{"formula": "Co2Ni3", "sg": "Cmmm, #65", "xc": "DFT-r2SCAN", "net spin moment [Bohr magnetons per atom]": 1.2}
{"formula": "Fe3Mn", "sg": "P2/m, #10", "xc": "DFT-PBEsol", "net spin moment [Bohr magnetons per atom]": 1.8}
{"formula": "Zn3Cd2MgTe6", "sg": "Cm, #8", "case": "under biaxial strain of -2.25% in the (010) plane, other dimensions fixed", "xc": "vdW-DF-C09", "theoretical lowest direct band-gap energy E_dir [eV]": 1.139}
{"formula": "Ta2Ni5Pd5", "sg": "Pmmm", "xc": "revTPSS", "density of states N(E) averaged over approximately EF ± 0.4 eV [states/eV per atom]": 0.795}
{"formula": "Al4Ni2CoNb", "sg": "P4/mmm, #123", "xc": "DFT-HSE06", "net spin moment [Bohr magnetons per atom]": 0.2}
{"formula": "Cu5Mo", "sg": "P-62m, #189", "xc": "DFT-PBEsol", "density of states N(E) averaged over approximately EF ± 0.2 eV [states/eV per atom]": 0.526, "Voigt–Reuss–Hill shear modulus [GPa]": 63.35, "VRH-averaged elastic modulus E [GPa]": 170.7, "single-crystal elastic constant C11 [GPa]": 288.6, "single-crystal elastic constant C12 [GPa]": 171.2, "single-crystal elastic constant C13 [GPa]": 111.0}
{"formula": "Co3Hf2Ge", "sg": "P63/mmc, #194", "xc": "DFT-HSE06", "theoretical VBM–CBM gap [eV]": 0.0}
{"formula": "WPtS4", "sg": "R-3m, #166", "xc": "r2SCAN+rVV10", "formation energy per atom [eV/atom]": -0.5}